## TiMoSSe₂Te [Pm, #6], (1+1) SL
r2SCAN+D3(BJ) results
mean density of states in a window of roughly ±0.4 eV centred on E_F: 0.302 states/eV per atom

## Hf₂CoP [P2₁/m, #11]
WC results
mean density of states in a window of roughly ±0.4 eV centred on E_F: 0.743 states/eV per atom

## TaNb₃C₄ [Pmm2, #25]
DFT (PBE) results
mean density of states in a window of roughly ±0.4 eV centred on E_F: 0.455 states/eV per atom

## orthorhombic PtSi [Pnma]
rSCAN results
remark: doubtful: the average over energy may be far from the value at the Fermi level itself, and can even change the other way
mean density of states in a window of roughly ±0.4 eV centred on E_F: 0.221 states/eV per atom

## TiTaWVC2 [Pm], 1 + 1 superlattice
SCAN results
mean density of states in a window of roughly ±0.4 eV centred on E_F: 0.394 states/eV per atom

## CoNiSi₄ [P4/nmm, #129], (2+2) SL
DFT-LDA results
mean density of states in a window of roughly ±0.4 eV centred on E_F: 0.194 states/eV per atom

## Ti₂SiPb [Pmmm, #47]
DFT-LDA results
remark: doubtful: the cell's symmetry or starting geometry may have kept it from a lower structure
mean density of states in a window of roughly ±0.4 eV centred on E_F: 0.709 states/eV per atom

## millerite (NiS)
DFT (PBEsol) results
mean density of states in a window of roughly ±0.4 eV centred on E_F: 0.516 states/eV per atom

## TaP₂ [I4/mmm, #139]
DFT (PBE) results
mean density of states in a window of roughly ±0.4 eV centred on E_F: 0.389 states/eV per atom

## Co₂AgZn [C2/m, #12]
DFT-LDA results
mean density of states in a window of roughly ±0.4 eV centred on E_F: 1.129 states/eV per atom
spin polarisation near the Fermi level: -54.94 %
maximum site-projected spin moment: 1.306 Bohr magnetons

## CdHgAs4 [P2221], 2 + 2 superlattice
DFT (PBEsol) results
remark: doubtful
mean density of states in a window of roughly ±0.4 eV centred on E_F: 0.148 states/eV per atom

## BaSrMoWO₆ [P4/mmm, #123], (2+2) SL
DFT (PBE) results
mean density of states in a window of roughly ±0.4 eV centred on E_F: 0.378 states/eV per atom

## Nb₂PSbS₂ [Cm, #8]
MS2 results
remark: doubtful: the average over energy may be far from the value at the Fermi level itself, and can even change the other way
mean density of states in a window of roughly ±0.4 eV centred on E_F: 0.384 states/eV per atom

## Hf₂TiSnC₂O₂ [Pm, #6], (1+1) SL
r2SCAN meta-GGA results
mean density of states in a window of roughly ±0.4 eV centred on E_F: 0.168 states/eV per atom

## Sc₂TaNbRu₄ [P4/nmm, #129], (2+2) SL
DFT (PBEsol) results
mean density of states in a window of roughly ±0.4 eV centred on E_F: 0.256 states/eV per atom
polycrystalline shear modulus in the Voigt-Reuss-Hill approximation: 104.6 GPa
aggregate Young's modulus Y (VRH): 270.6 GPa
Poisson's ratio (Hill): 0.294
longitudinal acoustic velocity (polycrystalline average): 5.911 km s⁻¹
polycrystalline transverse sound velocity: 3.193 km s⁻¹

## PdNiGe2 [Pmc21]
r2SCAN meta-GGA results
mean density of states in a window of roughly ±0.4 eV centred on E_F: 0.263 states/eV per atom

## TiPd₂NiSi₄ [Pm, #6]
DFT (PBEsol) results
remark: doubtful: the average over energy may be far from the value at the Fermi level itself, and can even change the other way
mean density of states in a window of roughly ±0.4 eV centred on E_F: 0.517 states/eV per atom

## MnCoCuAl [P4mm, #99]
DFT (PBEsol) results
remark: not the ground state
mean density of states in a window of roughly ±0.4 eV centred on E_F: 0.594 states/eV per atom
spin polarisation near the Fermi level: -5.29 %
maximum site-projected spin moment: 3.272 Bohr magnetons

## FeCoPdNi [Pmmm, #47]
DFT (PBEsol) results
mean density of states in a window of roughly ±0.4 eV centred on E_F: 0.809 states/eV per atom
spin polarisation near the Fermi level: -56.45 %
maximum site-projected spin moment: 2.850 Bohr magnetons

## L12 NbCo₃
DFT (PBEsol) results
mean density of states in a window of roughly ±0.4 eV centred on E_F: 1.021 states/eV per atom

## In₂MnNi [P4/mmm, #123]
PBE+D2 results
mean density of states in a window of roughly ±0.4 eV centred on E_F: 0.578 states/eV per atom
spin polarisation near the Fermi level: -20.26 %
maximum site-projected spin moment: 3.349 Bohr magnetons

## half-Heusler NiZnSb
DFT (PBEsol) results
mean density of states in a window of roughly ±0.4 eV centred on E_F: 0.370 states/eV per atom

## BaNiPdAs2 [P21/m], 1 + 1 superlattice
DFT (PBE) results
mean density of states in a window of roughly ±0.4 eV centred on E_F: 0.685 states/eV per atom

## AgGaO₂ [P3m1, #156]
DFT (PBEsol) results
remark: doubtful
mean density of states in a window of roughly ±0.4 eV centred on E_F: 0.184 states/eV per atom

## HfZrCN [P3m1, #156], (2+2) SL
DFT (PBEsol) results
mean density of states in a window of roughly ±0.4 eV centred on E_F: 0.250 states/eV per atom

## LaPd2GaSb [Pma2], 2 + 2 superlattice
optB88-vdW results
mean density of states in a window of roughly ±0.4 eV centred on E_F: 0.528 states/eV per atom

## TaWMo₄ [Cmme, #67], (2+2) SL
DFT (PBE) results
mean density of states in a window of roughly ±0.4 eV centred on E_F: 0.556 states/eV per atom

## CdGeN₂ [P3m1, #156]
PBE+D3(BJ) results
mean density of states in a window of roughly ±0.4 eV centred on E_F: 0.114 states/eV per atom

## AuCuPd [P2/c, #13], (2+2) SL
DFT (PBE) results
mean density of states in a window of roughly ±0.4 eV centred on E_F: 0.385 states/eV per atom

## TaCo2Al [P4/mmm]
DFT (PBE) results
mean density of states in a window of roughly ±0.4 eV centred on E_F: 0.757 states/eV per atom

## BaAsP [P6/mmm, #191], (2+2) SL
RPBE results
mean density of states in a window of roughly ±0.4 eV centred on E_F: 0.430 states/eV per atom

## CoPdNi₂Ge₂Si₂ [Pmm2, #25], (1+1) SL
rSCAN results
mean density of states in a window of roughly ±0.4 eV centred on E_F: 0.228 states/eV per atom